First-principles data

At the DFT-r2SCAN level, orthorhombic Zr₃Ga₅ (Cmcm) shows a mean imaginary dielectric constant ε₂ due to interband transitions at wavelengths of 800 to 2500 nm of 32.